First-principles data

| crystal | symmetry | system | theory | remark | substitution energy [eV] |
|---|---|---|---|---|---|
| GeSb<sub>2</sub>Te<sub>4</sub> | No. 160 | sulfur on the tellurium site (S<sub>Te</sub>) (next to 3 Sb), sublattice concentration 1/16 | LDA | doubtful: it includes the strain energy of another functional's geometry | -0.1 |